{"compound": "N on O's site near the interface of amorphous HfO2 on amorphous SiO2", "system": "1.3 Å into the amorphous HfO2 from interface 1, at a site bonded to 3 Hf", "method": "HSE06", "remark": "one site in one model; a metastable level; this method missed its lab check; includes rebonding", "Franck–Condon (vertical) transition level from charge 0 to -1, above Ev of a-HfO2 [eV]": 3.34, "structural relaxation energy after vertical charging, q = 0 to q = -1 [eV]": 1.38, "Franck–Condon (vertical) transition level from charge -1 to 0, above Ev of a-HfO2 [eV]": 0.58, "structural relaxation energy after vertical charging, q = -1 to q = 0 [eV]": 1.38, "configuration-coordinate difference ΔQ between the 0 and -1 charge states [amu^½ Å]": 9.3}